PBEsol on r²SCAN+rVV10 geometries gives free-standing TiO2 in the rutile structure (P42/mnm, (101) slab, thickness = 6 cation layers) (2×1 in-plane cell, uptake of 2 HCl per face per 50 Å²) (remark: not checked against measurements; these methods wrongly put other TiO2 phases below rutile) an energy above the bulk rutile polymorph (P42/mnm) plus free HCl at 0 K of 41.7 meV per cation.